DFT results

- FePCl in Pmn2₁, S replacing Cl (S_Cl), 12.5% S-doped: RPBE total magnetization of the cell 1 Bohr magnetons, largest on-site spin moment 0.606 Bohr magnetons